Calculated properties

We ran r²SCAN on a neutral Co vacancy (next to 10 Co and 2 Ni) in Co8Ni (I4/mmm) (27-atom cell) and found that its N(E) within ~0.4 eV of E_F is 0.821 states/eV per atom, its spin polarization near the Fermi level is -65.32 %, its total magnetization of the cell is 45.31 Bohr magnetons and its largest local spin magnetic moment μ_spin is 2.002 Bohr magnetons. When the (110) face of CaBa2SeO6 (Fm-3m) (8.7 Å thick) is calculated with HISS+SOC, the E_vac − E_CBM is 2.68 eV. When Zr substituting for Ta (12-fold site) in Ta7Cu6 (R-3m) (1 in 28) is calculated with r²SCAN+SOC (remark: doubtful: it includes the strain energy of another functional's geometry), the ΔE_sub is 0.27 eV. When Sc-site Mg in ZrSc2Ba3O9 (P-3m1) (dopant: Mg, 25%) is calculated with GGA-PBEsol, the N(E) within ~0.4 eV of E_F is 0.893 states/eV per atom. When Ge substituting for Mn (next to 3 F and 3 S) in LiMn3S4F2 (P-3m1) (1 in 9) is calculated with LDA, the N(E) within ~0.4 eV of E_F is 0.349 states/eV per atom, the spin polarization near the Fermi level is 48.46 %, the total magnetization of the cell is 30.87 Bohr magnetons and the largest local spin magnetic moment μ_spin is 4.232 Bohr magnetons. We ran HSE06 on the (001) face of Ni7Pt5 (C2/m) (16.4 Å thick) (remark: doubtful: it includes the strain energy of another functional's geometry) and found that its surface energy is 2.03 J/m^2. When NiNbGe (Pnma) is calculated with r²SCAN+rVV10, the N(E) within ~0.4 eV of E_F is 0.584 states/eV per atom. We ran r²SCAN on Al3ZrHf (C2) and found that its mean bond length at the Zr site for 13-fold coordination is 3.086 Å. When Hg4ZnCd5S6Te4 (Cm) is calculated with r²SCAN, the mean bond length at the Cd site for 4-fold coordination is 2.643 Å and the mean bond length at the Zn site for 4-fold coordination is 2.554 Å. When the neutral Sb vacancy (site 4 of 4) in Ga3In5As4Sb4 (P1) (pure-element reservoirs, 32-atom supercell) is calculated with MS-PBEl (remark: doubtful: it includes the strain energy of another functional's geometry), the defect formation energy is 1.85 eV. When Ca-site Ba in Pd5LaCaP2 (P4/mmm) (substituted fraction x = 1/4) is calculated with vdW-DF2, the N(E) within ~0.4 eV of E_F is 0.287 states/eV per atom. We ran PET-OMat-S (machine-learned potential) on Y2Sc4P2As3Sb (Cm) and found that its formation energy per atom is -1.35 eV/atom. When RuWO4 (Cmmm) is calculated with r²SCAN+rVV10, the N(E) within ~0.2 eV of E_F is 0.414 states/eV per atom. When a freestanding sheet of PdPt3Se8 is calculated with HSEsol, the E_vac − E_CBM is 4.64 eV. When GaAl3Ca2B4O14 (R3) is calculated with GGA-PBEsol, the electron band mass is 0.60 m_0. We ran r²SCAN on NiCo3Mo2Si6 (Pm) and found that its N(E) within ~0.4 eV of E_F is 0.440 states/eV per atom and its E_mix (ref. MoNi2Si3 and MoCo2Si3, both R3m) is 10.88 meV/atom. We ran optB88-vdW on AlAgAuY (F-43m) and found that its N(E) within ~0.2 eV of E_F is 0.394 states/eV per atom and its Fermi-surface average of v_F is 6.873 10⁵ m/s. We ran r²SCAN on In substituting for Sn in RuSn2 (I4/mcm) (1 in 16) and found that its unit-cell edge length a is 6.379 Å, its c-axis length is 5.778 Å, its doped-site bond distance d_avg, averaged over the 15 nearest neighbours is 3.230 Å and its relative change in mean atomic volume is 0.084 %. When Sb substituting for S (site 1 of 3) in orpiment (As2S3) (P21/c) (1 in 24) is calculated with DD-RSH-CAM (remark: doubtful), the calculated maximum bandgap in the neighbourhood of the Fermi energy is 1.354 eV. When undoped As2S3 (monoclinic, P21/c) is measured, the band gap is 2.5 eV. We ran PET-OMat-S (machine-learned potential) on the (100) face of rutile VO2 (P4_2/mnm) (6.8 Å thick) and found that its surface energy is 1.04 J/m^2. When Sb-site Si in ordered Ga0.5Al0.5Sb (C222) (substituted fraction x = 1/16) is calculated with r²SCAN, the unit-cell edge length a is 3.157 Å, the unit cell dimension b is 7.632 Å, the c-axis length is 7.648 Å, the doped-site bond distance d_avg, averaged over the 6 nearest neighbours is 2.732 Å and the relative change in mean atomic volume is -1.900 %. When Ba-site Sr in Ga2Pt2Ba (I4/mmm) (substituted fraction x = 1/5) is calculated with GGA-PBEsol, the N(E) within ~0.4 eV of E_F is 0.530 states/eV per atom. We ran r²SCAN+rVV10 on a sheet of Fe2NiTe2 (Ibam) (1 layer) and found that its formation energy per atom is 0.01 eV/atom. We ran GGA-PBEsol on the (10-10) face of Y2SiSe (R-3m) (3.5 Å thick) and found that its N(E) within ~0.2 eV of E_F is 0.864 states/eV per atom. When Se-site Bi (site 3 of 4) in Ga7InSe4S4 (Pm) (substituted fraction x = 1/8) is calculated with r²SCAN+D3(BJ), the unit-cell edge length a is 6.487 Å, the unit cell dimension b is 3.698 Å, the c-axis length is 16.08 Å, the doped-site bond distance d_avg, averaged over the 3 nearest neighbours is 2.703 Å and the relative change in mean atomic volume is 1.813 %. When the neutral Si vacancy (site 3 of 4) in PtTi3Si4 (Pm) (periodic cell with 32 atoms) is calculated with vdW-DF, the N(E) within ~0.4 eV of E_F is 0.618 states/eV per atom. We ran HSE06 on the (110) face of PdNb (P4/mmm) (11.8 Å thick) and found that its electron work function is 4.14 eV. We ran GGA-PBEsol on Zn2AuMn (I-4m2) and found that its C12 is 85.90 GPa, its C13 is 122.2 GPa, its C33 is 146.7 GPa, its C44 is 67.89 GPa, its largest local spin magnetic moment μ_spin is 3.569 Bohr magnetons and its Poisson's ratio from the Hill-averaged bulk and shear moduli is 0.371. We ran PET-OMat-S (machine-learned potential) on a neutral Al-on-Y antisite (13-fold site) in Al3Y9N2 (P-3m1) (pure-element reservoirs, 28-atom supercell) and found that its defect formation energy is 0.36 eV. When Ta2MgSe2S2 (Pnnm) is calculated with r²SCAN, the calculated density is 7.469 g/cm^3, the mean nearest-neighbor separation is 2.512 Å, the unit-cell edge length a is 5.874 Å, the unit cell dimension b is 13.37 Å, the c-axis length is 3.444 Å and the mean bond length at the S site for 4-fold coordination is 2.479 Å. We ran GGA-PBEsol on a neutral Cd-on-Zn antisite (site 3 of 3) in Zn3Hg2Cd3S8 (P3m1) (pure-element reservoirs, 48-atom supercell) and found that its defect formation energy is 0.18 eV. When the (001) surface of YCu4 (I4/mmm) (4.4 Å film) is calculated with LDA, the N(E) within ~0.2 eV of E_F is 0.520 states/eV per atom.